Simulation summary

- GaAlCu2Y in I4mm, No. 107, at 15 GPa: SevenNet-l3i5 (machine-learned potential) volume per atom 15.2 A^3/atom
- PdNi5 in P-62m: PBEsol (remark: without LO-TO splitting) top zone-centre optical mode 286 1/cm
- C28H26Si2 in P-1: HSE06+D3 (remark: doubtful) mh* (harmonic average over directions) 2.893 m0
- Al6CoNi3Pt2 in Amm2, No. 38: PET-OMat-S (machine-learned potential) volume per atom 12.9 A^3/atom
- NbSeSH in R3m: AM05 mh* (harmonic average over directions) 0.902 m0
- Bi4InSe7 in P-3m1, No. 164, +1% biaxial strain in the (0001) plane: r²SCAN-L (remark: doubtful: the average over energy may be far from the value at the Fermi level itself, and can even change the other way) D(E) averaged from about 0.4 eV below to about 0.4 eV above EF 0.243 states/eV per atom
- NbHfCdC in P2/m, No. 10: OFR2 formation energy -0.53 eV atom⁻¹
- Al2CuPTe2 in I-4m2, No. 119: HSE06 cell length a 4.097 Å, lattice constant c 17.84 Å, ρ_calc 4.476 g cm⁻³, average nearest-neighbor distance 2.494 Å
- CoTiHfSi2 in I-4m2, No. 119: r2SCAN magnetic moment per atom 0.35 μ_B/atom
- Au2SrBa3O in C2/m, No. 12, +1% uniaxial strain along [010], other dimensions held: MACE-MPA-0 (machine-learned potential) energy difference ΔE with respect to the unstrained lattice 0.513 meV per atom, tension-positive uniaxial stress 0.484 GPa
- HfNbZrS6 in R3: r²SCAN+rVV10 volume per atom 21.4 A^3/atom
- cubic perovskite BiBaO3: HSE06 formation energy -1.74 eV atom⁻¹